Simulation summary

PET-OMat-S (machine-learned potential) run on ZrO [P4/nmm] (remark: without LO-TO splitting) finished: top zone-centre optical mode = 528 cm⁻¹
r2SCAN run on VNi2 [Cmcm] finished: bulk elastic modulus = 229 GPa
r2SCAN+D3(BJ)-ATM run on ScNbO4 [C2/m] finished: formation energy per atom = -3.35 eV atom⁻¹
PET-MAD-S 1.6 (machine-learned potential) run on MgSe [P3m1] finished: mean atomic volume = 26.4 Å^3/atom
HSE06 run on Si [C2/m], (001) in-plane biaxial strain of +4.5%, no out-of-plane cell relaxation finished: calculated Eg = 0.72 eV [experiment: unstrained Si (phase not stated): band gap = 1.12 eV (near room temperature)]
r2SCAN+D3(BJ)-ATM run on Cs2SeF2BrCl3 [Fmm2] finished: harmonic average of the effective mass of holes over crystal directions = 1.859 m0, max. Γ phonon freq. (computed cell) = 447.9 cm⁻¹
HSE06 run on AgCuGa2Te3S [Cm] finished: mean atomic volume = 26.7 Å^3/atom
r2SCAN run on Pt2Cu2Al [I4/mmm] finished: bulk elastic modulus = 196 GPa
r2SCAN run on La2Al3Si [Pmm2] finished: unit-cell parameter a = 4.351 Å, cell length b = 4.462 Å, c-axis length = 7.534 Å, mass per unit volume = 4.392 g/cm^3, mean nearest-neighbour distance = 2.764 Å
SG4 run on KN3 [R-3m] finished: calculated Eg = 4.52 eV
PET-MAD-S 1.6 (machine-learned potential) run on NbCu2Pt [P4/mmm] finished: G_Hill = 32.19 GPa, Young's modulus E in the Hill approximation = 90.93 GPa, elastic modulus C11 = 223.7 GPa, elastic modulus C12 = 199.1 GPa, elastic modulus C13 = 151.8 GPa, elastic modulus C33 = 171.3 GPa
HSE06 run on TiVNb2N2 [Imm2], fixed TiVMo2N2 cell finished: electronic density of states near the Fermi level (within about 0.2 eV) = 0.456 states/eV per atom
r2SCAN run on Sc2CrS4 [C2/m] finished: electronic density of states near the Fermi level (within about 0.2 eV) = 0.151 states/eV per atom, spin polarization P close to the Fermi level = 61.60 %, largest local spin magnetic moment μ_spin = 3.497 Bohr magnetons
PBEsol run on ordered SbGaS2.5Se0.5 [C2] finished: bulk elastic modulus = 33 GPa
HSE06 run on Ba3P6N8O6 [P-3] finished: calculated Eg = 6.02 eV
MACE-MPA-0 (machine-learned potential) run on PdAgO2 [Pmmm] finished: frequency of the lowest Γ-point optical mode (negative values denote imaginary frequencies) = 101.0 cm⁻¹
r2SCAN run on wurtzite ZnO, +3% [1-100]/[11-20] shear strain finished: frequency of the lowest Γ-point optical mode (negative values denote imaginary frequencies) = 90.28 cm⁻¹
PET-OMAD-S (machine-learned potential) run on MoCu3 [P4/mmm] finished: formation energy per atom = 0.12 eV atom⁻¹
HSE06 run on SrCdZn [P4/nmm] finished: mean atomic volume = 28.3 Å^3/atom
HSE12 run on TaAu [P4/mmm] finished: calculated Eg = 0.00 eV
HSE06 run on Sr4MgAg [P4/mmm], on the lattice of Ca4MgAg finished: calculated Eg = 0.00 eV
LDA run on AlBNP [Pmm2] finished: electronic density of states near the Fermi level (within about 0.2 eV) = 0.163 states/eV per atom, ⟨vF⟩ = 8.443 10⁵ m/s
M05-2X run on KNa2PO3S [Cm] finished: calculated Eg = 7.97 eV
r2SCAN run on LaAgCdSb2 [P3m1] finished: electron effective mass m* = 0.32 m0
MACE-MPA-0+D3(BJ) (machine-learned potential) run on Cs2ThPbS4 [P2/m] finished: bulk elastic modulus = 37 GPa
SCAN+rVV10 run on CsKLiP [R3m] (remark: doubtful: it relaxed to a cell whose proportions differ from the given one's by over 8%) finished: harmonic average of the effective mass of holes over crystal directions = 0.403 m0
r2SCAN+rVV10 run on CoAu5 [Cmmm] (remark: not the ground state) finished: mean atomic volume = 16.5 Å^3/atom
PBEsol+DMFT run on 1T-PdSe2 [P-3m1], at 2 GPa finished: largest paramagnetic-state d-shell local moment at long times = 0.035 Bohr magnetons, maximum short-time (τ = 0) d-shell moment = 0.946 Bohr magnetons, mass enhancement factor = 1.032
PBEsol run on CdIn2GeSbAs3 [Cm], uniaxial strain ∥ [010]: +1.5% (remark: doubtful: differences from other cells or methods may come from unequal k-meshes, smearings or other settings; without LO-TO splitting) finished: top zone-centre optical mode = 247 cm⁻¹
HSE06 run on Ta5V [P4/mmm] finished: electronic density of states near the Fermi level (within about 0.4 eV) = 1.098 states/eV per atom
HSE06+D3 run on CdI2-type NiO2, +3.6% [1-100]/[0001] shear strain finished: calculated Eg = 2.63 eV
rVV10 run on Mo3Se3S2Te [P1] finished: harmonic average of the effective mass of holes over crystal directions = 0.593 m0, G_Hill = 18.56 GPa, Young's modulus E in the Hill approximation = 47.62 GPa, Poisson's ratio (Hill) = 0.282